We ran r²SCAN on HSE06 geometries on the Sb$_\text{Si}$ defect in β-Si$_{3}$N$_{4}$ (charge 0, spin 1/2, about Cs symmetry, nucleus: Si with 4 N at 1.67 to 1.74 Å, 3.07 Å from the atom with the most spin, mean of 2 alike) (remark: this charge is never the stable one) and found that its spin-up minus spin-down electron count in the atom's Voronoi cell is 0.015 electrons.
When the Os$_\text{i}$ defect in Si (charge -1, spin 1/2, about D2d symmetry, nucleus: Si with 4 Si at 2.30 to 2.35 Å, 4.77 Å from the atom with the most spin, mean of 4 alike) is calculated with HSE06, the spin-up minus spin-down electron count in the atom's Voronoi cell is 0.001 electrons, the integrated s spin density inside the atomic PAW sphere is -0.001 electrons, the site-projected net spin of p character (PAW sphere) is -0.003 electrons and the d-orbital spin population in the atom's PAW sphere is 0.001 electrons.